Within DFT (PBEsol), a neutral Au_Ti center in cubic Ti2MoAu (No. 225) (32-atom cell, from the pure elements) is found to have a defect formation energy of 1.04 eV.

A neutral V_Pd center (site 4 of 5) in tetragonal NbPd14Zn (No. 123) (32-atom cell, from the pure elements) was studied in vdW-DF3-opt2 (remark: doubtful: it includes the strain energy of another functional's geometry), where its defect formation energy equals 1.36 eV.